Simulation summary

## LiMg3Ge [P4/nmm]
r²SCAN results
ΔHf: -0.17 eV atom⁻¹

## La2CuGe2 [#12]
r²SCAN results
ΔHf: -0.78 eV atom⁻¹

## TaNbNF7 [#4]
r2SCAN+D4 results
crystal density: 4.68 g/cc

## PbBiTeI3 [#156], carriers: electrons
PBEsol, with HSE06's band energies results
acoustic phonon contribution to electron resistivity (to the nearest 5%): 5 %
HSE06 electron DOS effective mass: 0.64 m_0

## NaSnSbS3 [P3m1]
PBE results
crystal density: 4.11 g/cc
energy above the lowest-energy combination of other phases: 43 meV per atom
cohesive energy (E_coh): 3.26 eV atom⁻¹

## Ba2HfSe4 [#139]
r2SCAN+rVV10 results
Fröhlich polaron coupling constant αe of conduction-band electrons: 1.59
Fröhlich polaron binding energy for electrons: 35.3 meV
Fröhlich polaron coupling constant αh of valence-band holes: 2.76
binding energy of the large hole polaron: 61.3 meV
average LO phonon energy: 21 meV
ε_static (polaron model input): 34.9

## ordered Na0.5Li2.5As [#166]
HSE06 results
theoretical smallest valence-to-conduction band separation at the same k-point: 2.48 eV

## Nb2CH [#156]
r²SCAN results
ΔHf: -0.56 eV atom⁻¹